First-principles data

With HSEsol, we obtain for a (001) film of Ba3Ag2Sn2 (about 8 Å thick (on the ordered crystal's own axes)) a work function of 2.71 eV. Calculations on LiSi2As3 (space group Imm2, #44) with r2SCAN yield a volume of 21.5 Å³/atom. With HSE06, we obtain for a VNbO4(010) slab (space group Cmm2, #35) (10.0 Å film) a work function of 5.66 eV. Calculations on a MgZn2Se3(100) slab (space group I-4m2, #119) (4.0 Å film) with HSE06 yield a mean distance to the nearest neighbour of 2.403 Å, a distance between the film's outermost nuclei of 2.759 Å and a shortest distance between two atoms of 2.372 Å. With PBEsol, we obtain for the (001) surface of PdNi4S8 (space group F-43m) (9.4 Å film) a density of states within about 0.2 eV of the Fermi level of 0.543 states/eV per atom. With r2SCAN, we obtain for an Y2ZnAl(110) slab (space group P4/mmm, #123) (10.0 Å film) a work function of 3.57 eV. Calculations on a PtAg3(010) slab (space group C2/m, #12) (5.7 Å film) with HSE06 (remark: doubtful: it includes the strain energy of another functional's geometry) yield a surface energy of 1.12 J/m2. Calculations on a Cl-for-O substitution (ClO) in BaCu2O4 (space group I4_1/a, #88) (1 in 16) with PBEsol+U (remark: doubtful) yield a theoretical widest gap near the Fermi level of 0.252 eV. With PBEsol, we obtain for AgCuIn2Te3S (space group Cm) a formation energy of -0.27 eV/atom. Calculations on V substituting for Cr in Ti2CrCN2 (space group I4mm) (20% V) with r2SCAN (remark: not the ground state; doubtful) yield a lattice constant a of 2.999 Å, a lattice constant c of 12.65 Å, a mean distance from the doped site to its 6 nearest neighbours of 2.134 Å and a change in volume per atom of -0.062 %. Calculations on EuCdPb (space group P6_3mc, #186) with r2SCAN yield a density of states within about 0.2 eV of the Fermi level of 0.701 states/eV per atom, a spin polarisation near the Fermi level of 91.60 % and a largest spin moment on one atom of 6.566 μB. Calculations on a HfPdNiAl(11-20) slab (space group P6_3mc, #186) (10.4 Å film) with HSE06 yield a density of states within about 0.2 eV of the Fermi level of 0.434 states/eV per atom. With HSEsol, we obtain for the (110) surface of YScAgCu (space group P4mm) (7.2 Å film) a work function of 3.34 eV. Calculations on a neutral S-site vacancy (VS) (next to 3 Cr) in TaCr3S8 (space group R-3m, #166) (24-atom cell, from the pure elements) with PBEsol yield a formation energy of 1.40 eV. With r2SCAN, we obtain for a neutral Zn vacancy (site 2 of 2) in AgCuZn2 (space group I-4m2) (36-atom cell) a mean outward shift of the defect site's first shell of neighbours of -0.057 Å and a largest shift of a host atom of 0.318 Å. With LDA, we obtain for NiCuAl2 (space group Fm-3m, #225) a density of states within about 0.2 eV of the Fermi level of 0.220 states/eV per atom and a mean Fermi velocity of 10.70 10⁵ m/s. With r2SCAN+D3(BJ)-ATM, we obtain for Cd substituting for Ga in InGaSn2 (space group P4/mmm) (1 in 8) (remark: doubtful: the k-mesh, or the interpolation on it, may be too coarse) a substitution energy of 0.47 eV. With rSCAN, we obtain for RbKNa2Se2 (space group P4mm, #99) (remark: doubtful) a hole mass (harmonic mean over directions) of 1.325 m_e. Calculations on a (001) film of NiCu3 (about 13 Å thick ({10-10} on the underlying hexagonal axes)) with r2SCAN yield a theoretical band gap of 0.00 eV. Calculations on a neutral P-on-Sb antisite defect (PSb) (site 1 of 3) in In3Ga3PSb5 (space group Pmm2, #25) (24-atom cell, from the pure elements) with r2SCAN yield a formation energy of -0.21 eV. Calculations on the (010) surface of Hf2ZrCoCu2Al3 (space group Amm2) (16.7 Å film) with HSE12s yield a work function of 3.47 eV. Calculations on NbRhP (space group Pnma, #62) with PET-MAD-S 1.6 (machine-learned potential) yield a shear modulus (Hill average) of 65.48 GPa, a Young's modulus (Hill average) of 177.5 GPa, a Poisson's ratio (Hill average) of 0.356, a longitudinal speed of sound in a polycrystal of 5.769 km/s, a transverse speed of sound in a polycrystal of 2.731 km/s and an elastic Debye temperature of 376.9 K. With r2SCAN, we obtain for IrCo5Ni (space group Cm, #8) a magnetic moment of 1.48 μB/atom. With HSE06, we obtain for Ti3Au3Zn3AlGa2 (space group P-1, #2) a theoretical band gap of 0.00 eV.